Simulation summary

| Compound | Space group | Case | Theory | Remark | Result |
|---|---|---|---|---|---|
| AlF3 | Pm-3m | +3% uniaxial strain along [001] | PET-OMat-S (machine-learned potential) | - | elastic strain energy 8.823 meV per atom; σ (uniaxial, tension positive) 7.573 GPa |
| MoReS₂Te₂ | Imm2 | +2% biaxial strain in the (010) plane, other dimensions held | r2SCAN | - | elastic strain energy 8.853 meV per atom; mean in-plane normal stress in the tension-positive convention 3.059 GPa |
| Cs₂ZnS₂ | Ibam | +1.5% biaxial strain in the (001) plane | PBE | - | elastic strain energy 1.746 meV per atom; mean in-plane normal stress in the tension-positive convention 0.522 GPa |
| PbSbAsO₆ | P312 | -2.4% biaxial strain in the (0001) plane | PBEsol | - | elastic strain energy 15.12 meV per atom; mean in-plane normal stress in the tension-positive convention -7.312 GPa |
| AuCuSn2 | P-3m1 | +1.5% uniaxial strain along [0001] | LDA | doubtful | elastic strain energy 1.929 meV per atom |
| Cd₂Zn₃Se₄Te | Imm2 | -1.5% biaxial strain in the (001) plane | Stillinger-Weber (force field) | - | elastic strain energy 3.730 meV per atom; mean in-plane normal stress in the tension-positive convention -1.568 GPa |
| HfSn₃O₈ | Pmmm | +1.5% shear strain between [100] and [001] | PET-MAD-S 1.6 (machine-learned potential) | - | elastic strain energy 0.768 meV per atom; shearing stress 1.400 GPa |
| YGaAl₂N₄ | P-42m | +3.6% shear strain between [110] and [001] | PET-MAD-S 1.6 (machine-learned potential) | - | elastic strain energy 4.802 meV per atom; shearing stress 3.365 GPa |
| Fe2W | P63/mmc | +2.4% shear strain between [0001] and [1-100] | MACE-MPA-0 (machine-learned potential) | - | elastic strain energy 2.136 meV per atom; shearing stress 2.335 GPa |
| ZrGeSi₂O₈ | C2 | -4.5% biaxial strain in the (100) plane | PBEsol | - | elastic strain energy 6.312 meV per atom; mean in-plane normal stress in the tension-positive convention -1.152 GPa |
| W2MoSi6 | C222 | +1.5% biaxial strain in the (100) plane, other dimensions held | PET-OMAD-S (machine-learned potential) | - | elastic strain energy 9.441 meV per atom; mean in-plane normal stress in the tension-positive convention 7.278 GPa |
| Ge₂Si | P3m1 | +1.5% uniaxial strain along [11-20], other dimensions held | Tersoff (force field) | - | elastic strain energy 2.489 meV per atom; σ (uniaxial, tension positive) 2.426 GPa |
| rock-salt NaBr | - | -3.6% biaxial strain in the (001) plane | CHGNet 0.3.0 (machine-learned potential) | - | elastic strain energy 8.648 meV per atom; mean in-plane normal stress in the tension-positive convention -1.322 GPa |
| wurtzite BeO | - | +2.4% biaxial strain in the (10-10) plane, other dimensions held | Tersoff (force field) | - | elastic strain energy 13.80 meV per atom; mean in-plane normal stress in the tension-positive convention 11.84 GPa |
| AlTaO₄ | Cmc2₁ | +6.75% shear strain between [001] and [010] | PBEsol | - | elastic strain energy 16.48 meV per atom; shearing stress 6.491 GPa |
| NaZnAs | P4/nmm | +0.75% biaxial strain in the (001) plane | PBEsol | - | elastic strain energy 0.493 meV per atom; mean in-plane normal stress in the tension-positive convention 0.716 GPa |
| WSeTe | - | two-dimensional structure, +2.4% biaxial strain in its plane | PBEsol | - | elastic strain energy 14.37 meV per atom; mean in-plane 2D stress (positive = tensile) 2.871 N/m |
| Pd₂GeSi | P2₁ | -1.5% biaxial strain in the (100) plane | PET-OMAD-S (machine-learned potential) | doubtful: it relaxed to a cell whose proportions differ from the given one's by over 8% | elastic strain energy 2.417 meV per atom; mean in-plane normal stress in the tension-positive convention -1.675 GPa |
| NaLaTi₂O₆ | P4/mmm | -1.6% uniaxial strain along [110] | PBEsol | - | elastic strain energy 2.526 meV per atom; σ (uniaxial, tension positive) -4.183 GPa |
| TaNbP₂ | Imm2 | -2.4% biaxial strain in the (010) plane | r2SCAN | - | elastic strain energy 20.38 meV per atom; mean in-plane normal stress in the tension-positive convention -8.468 GPa |
| Pb₆S₃SeTe₂ | C2/m | -0.5% biaxial strain in the (100) plane | PBE | - | elastic strain energy 0.425 meV per atom; mean in-plane normal stress in the tension-positive convention -0.454 GPa |
| GaAlN₂ | P3m1 | +1% biaxial strain in the (0001) plane | PET-OMat-S (machine-learned potential) | - | elastic strain energy 2.888 meV per atom; mean in-plane normal stress in the tension-positive convention 4.073 GPa |
| TiGeSi₂O₈ | Immm | +2% biaxial strain in the (100) plane, other dimensions held | rigid-ion Morse (force field) | - | elastic strain energy 12.65 meV per atom; mean in-plane normal stress in the tension-positive convention 10.33 GPa |
| 3C-SiC | F-43m | +1.5% shear strain between [001] and [110] | MEAM (force field) | - | elastic strain energy 0.986 meV per atom; shearing stress 2.041 GPa |